Task: estimate the PBEsol + SOC + Landauer transport result for the fcc Ir(111) / 27.8 O atoms per nm² / fcc Ir(111) junction (listed from the bottom up, close-packed rows parallel, the two leads twinned) (remark: the same calculation in r2SCAN missed its lab check on sharp joins of pure metals; an idealized interface).
Answer: specific resistance 1.06 fΩ m², mean electron reflection probability 65.7 % and Landauer conductance per area 0.6208 ×10¹⁵ S/m²